Computed values

DFT-r2SCAN run on polar orthorhombic HfO2 (space group Pca2₁), (011) film, +1% biaxial strain, homogeneous switching via Pbcm with O crossing the cation planes (remark: the same calculation in r2SCAN+rVV10 missed its lab check; real films switch at far lower fields) finished: E_c (intrinsic, max. path slope, forward) = 18.0 MV/cm, backward-switching intrinsic E_c, from the steepest gradient of the energy–polarization path = 18.0 MV/cm
r2SCAN+rVV10 run on magnesium- and zirconium-codoped wurtzite GaN, with 12.5% and 12.5% of cation sites occupied, respectively, zero pressure, single Ga36Mg6Zr6N48 SQS realization, uniform (no nucleation or domain walls) switching through the layered hexagonal structure (remark: this method missed its lab check; real films switch at far lower fields) finished: E_c (intrinsic, max. path slope, forward) = 24.8 MV/cm, backward-switching intrinsic E_c, from the steepest gradient of the energy–polarization path = 25.8 MV/cm
DFT-r2SCAN run on magnesium- and niobium-codoped wurtzite GaN, with 4.17% and 2.08% of cation sites occupied, respectively, zero pressure, single Ga45Mg2NbN48 SQS realization, uniform (no nucleation or domain walls) switching through the layered hexagonal structure (remark: the same calculation in r2SCAN+rVV10 missed its lab check; real films switch at far lower fields) finished: E_c (intrinsic, max. path slope, forward) = 36.0 MV/cm, backward-switching intrinsic E_c, from the steepest gradient of the energy–polarization path = 36.1 MV/cm
r2SCAN+rVV10 run on polar orthorhombic (Pca21) HfO2 with Mg on 3.12% of the cation sites and compensating vacancies on 1.56% of the O sites, (111) thin film, in-plane biaxial strain 0%, one Hf31MgO63 quasirandom supercell, homogeneous ferroelectric switching along the polar/spacer layer-exchange path (remark: this method missed its lab check; another path to the same state is lower; real films switch at far lower fields) finished: E_c (intrinsic, max. path slope, forward) = 15.7 MV/cm, backward-switching intrinsic E_c, from the steepest gradient of the energy–polarization path = 13.0 MV/cm
r2SCAN+rVV10 run on Pca21-phase Hf0.5Zr0.5O2 with Mo on 12.5% and vacancies on 6.25% of the cation sites, the vacancies compensating the dopant charge, zero stress, single Zr14Hf12Mo4O64 SQS, homogeneous polarization switching via Pbcm, O ions crossing the cation planes (remark: this method missed its lab check; real films switch at far lower fields) finished: E_c (intrinsic, max. path slope, forward) = 21.5 MV/cm, backward-switching intrinsic E_c, from the steepest gradient of the energy–polarization path = 21.5 MV/cm
DFT (LDA) run on polar orthorhombic (Pca21) HfO2 with Ba on 3.12% of the cation sites and compensating vacancies on 1.56% of the O sites, uniform switching through the tetragonal structure, (001) film, ε_biax = -2%, one quasirandom Hf31BaO63 cell (remark: the same calculation in r2SCAN+rVV10 missed its lab check; the tetragonal structure is distorted; real films switch at far lower fields) finished: E_c (intrinsic, max. path slope, forward) = 23.0 MV/cm, backward-switching intrinsic E_c, from the steepest gradient of the energy–polarization path = 10.3 MV/cm
DFT-r2SCAN run on Hf0.5Zr0.5O2 in the polar orthorhombic Pca2_1 structure with Y replacing 6.25% and Gd replacing 6.25% of the cations, charge-balanced by vacancies on 3.12% of the O sites, zero stress, single Hf14Zr14Y2Gd2O62 SQS, homogeneous polarization switching via Pbcm, O ions crossing the cation planes (remark: the same calculation in r2SCAN+rVV10 missed its lab check; real films switch at far lower fields) finished: E_c (intrinsic, max. path slope, forward) = 22.2 MV/cm, backward-switching intrinsic E_c, from the steepest gradient of the energy–polarization path = 29.3 MV/cm
DFT-PBEsol run on polar orthorhombic HfO2 with Ti substituting for 6.25% of the cations, ε = -1% (biaxial), (111) film, Hf30Ti2O64 SQS supercell, uniform P reversal, oxygen moving across the cation planes via a Pbcm structure (remark: the same calculation in r2SCAN+rVV10 missed its lab check; real films switch at far lower fields) finished: E_c (intrinsic, max. path slope, forward) = 17.6 MV/cm, backward-switching intrinsic E_c, from the steepest gradient of the energy–polarization path = 17.5 MV/cm
DFT-PBEsol run on yttrium-doped wurtzite Al0.75Sc0.25N (16.7% of cation sites), (0001)-oriented film at -3% epitaxial strain, biaxial, one Al28Sc12Y8N48 special quasirandom structure, uniform switching through the hexagonal layered (h-BN-type) phase (remark: the same calculation in r2SCAN+rVV10 missed its lab check; real films switch at far lower fields) finished: E_c (intrinsic, max. path slope, forward) = 43.3 MV/cm, backward-switching intrinsic E_c, from the steepest gradient of the energy–polarization path = 42.2 MV/cm
DFT (LDA) run on polar orthorhombic Hf0.5Zr0.5O2 (space group Pca2₁), (111) thin film, in-plane biaxial strain -3%, one Hf16Zr16O64 quasirandom supercell, homogeneous ferroelectric switching along the polar/spacer layer-exchange path (remark: the same calculation in r2SCAN+rVV10 missed its lab check; real films switch at far lower fields) finished: E_c (intrinsic, max. path slope, forward) = 9.6 MV/cm, backward-switching intrinsic E_c, from the steepest gradient of the energy–polarization path = 9.2 MV/cm
r2SCAN+rVV10 run on Pca2₁ ZrO2 with 3.12% Sc on cation sites and 1.56% F on anion sites, zero stress, one Zr31ScO63F SQS supercell, coherent switching path through the t-phase (remark: this method missed its lab check; real films switch at far lower fields) finished: E_c (intrinsic, max. path slope, forward) = 11.4 MV/cm, backward-switching intrinsic E_c, from the steepest gradient of the energy–polarization path = 10.6 MV/cm
DFT (LDA) run on polar orthorhombic (Pca21) HfO2 with Zr on 50% of the cation sites, stress-free, one quasi-random Hf16Zr16O64 cell, uniform polarization reversal with oxygen crossing the cation planes, through Pbcm (remark: the same calculation in r2SCAN+rVV10 missed its lab check; real films switch at far lower fields) finished: E_c (intrinsic, max. path slope, forward) = 16.1 MV/cm, backward-switching intrinsic E_c, from the steepest gradient of the energy–polarization path = 16.1 MV/cm
DFT-PBEsol run on magnesium- and tantalum-codoped wurtzite AlN, with 25% and 12.5% of cation sites occupied, respectively, (0001)-oriented film at 0% epitaxial strain, biaxial, one Al30Mg12Ta6N48 special quasirandom structure, uniform switching through the hexagonal layered (h-BN-type) phase (remark: the same calculation in r2SCAN+rVV10 missed its lab check; real films switch at far lower fields) finished: E_c (intrinsic, max. path slope, forward) = 19.1 MV/cm, backward-switching intrinsic E_c, from the steepest gradient of the energy–polarization path = 17.9 MV/cm
DFT-r2SCAN run on Hf0.5Zr0.5O2 in the polar orthorhombic Pca2_1 structure with Y replacing 3.12% and Sc replacing 3.12% of the cations, charge-balanced by vacancies on 1.56% of the O sites, zero stress, single Hf15Zr15YScO63 SQS, homogeneous polarization switching via Pbcm, O ions crossing the cation planes (remark: the same calculation in r2SCAN+rVV10 missed its lab check; real films switch at far lower fields) finished: E_c (intrinsic, max. path slope, forward) = 17.6 MV/cm, backward-switching intrinsic E_c, from the steepest gradient of the energy–polarization path = 17.1 MV/cm
DFT-r2SCAN run on polar orthorhombic Hf0.5Zr0.5O2 with Sn substituting for 18.8% of the cations, zero stress, one Hf13Zr13Sn6O64 SQS supercell, coherent switching path through the t-phase (remark: the same calculation in r2SCAN+rVV10 missed its lab check; real films switch at far lower fields) finished: E_c (intrinsic, max. path slope, forward) = 16.0 MV/cm, backward-switching intrinsic E_c, from the steepest gradient of the energy–polarization path = 15.5 MV/cm
DFT (LDA) run on wurtzite Al0.67Sc0.33N with Y on 16.7% of the cation sites, stress-free, one quasi-random Al24Sc16Y8N48 cell, uniform polarization reversal through the layered hexagonal structure (remark: the same calculation in r2SCAN+rVV10 missed its lab check; real films switch at far lower fields) finished: E_c (intrinsic, max. path slope, forward) = 7.5 MV/cm, backward-switching intrinsic E_c, from the steepest gradient of the energy–polarization path = 8.0 MV/cm
DFT (LDA) run on polar orthorhombic (Pca21) Hf0.5Zr0.5O2 with Ge on 6.25% of the cation sites, (001) film at -1% biaxial strain, one quasi-random Hf15Zr15Ge2O64 cell, uniform polarization reversal with the polar and spacer layers swapping roles (remark: the same calculation in r2SCAN+rVV10 missed its lab check; real films switch at far lower fields) finished: E_c (intrinsic, max. path slope, forward) = 10.2 MV/cm, backward-switching intrinsic E_c, from the steepest gradient of the energy–polarization path = 9.8 MV/cm
DFT-r2SCAN run on scandium-doped wurtzite GaN (41.7% of cation sites), (0001)-oriented film at +3% epitaxial strain, biaxial, one Ga28Sc20N48 special quasirandom structure, uniform switching through the hexagonal layered (h-BN-type) phase (remark: the same calculation in r2SCAN+rVV10 missed its lab check; real films switch at far lower fields) finished: E_c (intrinsic, max. path slope, forward) = 12.9 MV/cm, backward-switching intrinsic E_c, from the steepest gradient of the energy–polarization path = 13.0 MV/cm
DFT (LDA) run on Pca2_1 Hf0.5Zr0.5O2:Si with 3.12% Si on the cation sublattice and 1.56% uncompensated O vacancies on the O sublattice, zero stress, single Zr16Hf15SiO63 SQS, homogeneous polarization switching via Pbcm, O ions crossing the cation planes (remark: the same calculation in r2SCAN+rVV10 missed its lab check; real films switch at far lower fields) finished: E_c (intrinsic, max. path slope, forward) = 16.7 MV/cm, backward-switching intrinsic E_c, from the steepest gradient of the energy–polarization path = 16.1 MV/cm
DFT-PBEsol run on polar orthorhombic (Pca21) Hf0.5Zr0.5O2 with Ca on 3.12% of the cation sites and compensating vacancies on 1.56% of the O sites, (111) thin film, in-plane biaxial strain +1%, one Zr16Hf15CaO63 quasirandom supercell, homogeneous ferroelectric switching along the polar/spacer layer-exchange path (remark: the same calculation in r2SCAN+rVV10 missed its lab check; real films switch at far lower fields) finished: E_c (intrinsic, max. path slope, forward) = 9.7 MV/cm, backward-switching intrinsic E_c, from the steepest gradient of the energy–polarization path = 9.9 MV/cm
r2SCAN+rVV10 run on polar orthorhombic (Pca21) ZrO2 with Sc on 6.25% of the cation sites and compensating vacancies on 1.56% of the O sites, (001) thin film, in-plane biaxial strain -1%, one Zr30Sc2O63 quasirandom supercell, homogeneous ferroelectric switching along the polar/spacer layer-exchange path (remark: this method missed its lab check; real films switch at far lower fields) finished: E_c (intrinsic, max. path slope, forward) = 8.3 MV/cm, backward-switching intrinsic E_c, from the steepest gradient of the energy–polarization path = 7.1 MV/cm
DFT (LDA) run on lutetium-doped wurtzite AlN (33.3% of cation sites), (0001)-oriented film at +3% epitaxial strain, biaxial, one Al32Lu16N48 special quasirandom structure, uniform switching through the hexagonal layered (h-BN-type) phase (remark: the same calculation in r2SCAN+rVV10 missed its lab check; real films switch at far lower fields) finished: E_c (intrinsic, max. path slope, forward) = 14.0 MV/cm, backward-switching intrinsic E_c, from the steepest gradient of the energy–polarization path = 13.9 MV/cm
DFT-PBEsol run on GaN in the wurtzite structure with 4.17% of its cations and 4.17% of its nitrogen atoms removed to form compensating vacancies, no applied stress, Ga46N46 supercell, polarization reversed uniformly by way of the layered hexagonal phase (remark: the same calculation in r2SCAN+rVV10 missed its lab check; real films switch at far lower fields) finished: E_c (intrinsic, max. path slope, forward) = 37.9 MV/cm, backward-switching intrinsic E_c, from the steepest gradient of the energy–polarization path = 37.9 MV/cm
DFT (LDA) run on polar orthorhombic HfO2 with Si substituting for 6.25% of the cations, ε = 0% (biaxial), (001) film, Hf30Si2O64 SQS supercell, uniform P reversal, oxygen moving across the cation planes via a Pbcm structure (remark: the same calculation in r2SCAN+rVV10 missed its lab check; real films switch at far lower fields) finished: E_c (intrinsic, max. path slope, forward) = 20.7 MV/cm, backward-switching intrinsic E_c, from the steepest gradient of the energy–polarization path = 21.3 MV/cm